Ti6Ge2Pt (P-62m)
functional: DFT (PBEsol)
E_form: -0.66 eV per atom